Simulation summary

r2SCAN meta-GGA predicts that the (100) surface of Lu4S5O [C2, #5] (19.6 Å slab) has an ionization energy of 5.82 eV.
HSE06@PBE predicts that the (11-20) surface of Ca3S2Se [P-6m2] (8.0 Å film) has an ionization energy of 5.24 eV.
DFT-LDA predicts that a sheet of alpha-V2O5 [Pmmn] (2 layers) has an ionization energy of 9.08 eV.
PW91 predicts that a sheet of SnPtS4 [P2/m] (2 layers) has an ionization energy of 6.05 eV.